When I on Se's site in Ge4SeS3 (P-1) (an ordered alloy) is calculated with r²SCAN+rVV10, the Q_Bader(I), q = +1 is -0.32 e.